First-principles data

Compound & Space group & Case & Theory & Remark & Result \\
\hline
F$_{3}$Li$_{3}$MoO$_{3}$ & R3, no. 146 & at 4.5 GPa & hybrid DFT (HSE06) & - & calculated smallest direct gap 5.785 eV \\
Mg$_{4}$MnSe$_{2}$Te$_{3}$ & Imm2, no. 44 & cell parameters taken from Cd$_{4}$MnSe$_{2}$Te$_{3}$ & r2SCAN+rVV10 & - & calculated E$_{gap}$ 1.85 eV \\
MgNbPt$_{2}$ & P4/mmm, no. 123 & - & SCAN+rVV10 & - & mean atomic volume 15.2 Å^3/atom \\
In4BiSb3 & P-43m & - & DFT (PBEsol) & - & mean atomic volume 35.4 Å^3/atom \\
Al$_{2}$HfMn$_{3}$ & P4/mmm, no. 123 & - & rMS-RPBEl & - & net spin moment 1.42 μB/atom \\
MoReS$_{8}$Sn$_{2}$ & P3m1, no. 156 & - & LDA+SOC & - & D(E) averaged from about 0.4 eV below to about 0.4 eV above E$_{F}$ 0.232 states/eV per atom \\
Li$_{2}$Na$_{2}$P$_{2}$Sr & R$\bar{3}$m, no. 166 & - & SG4 & doubtful & ε$_{∞}$ (isotropic average) 7.901; static refractive index n(0) averaged over directions 2.811 \\
BiSb$_{3}$SeTe$_{5}$ & Pm, no. 6 & - & DFT-LDA & - & mean atomic volume 30.9 Å^3/atom \\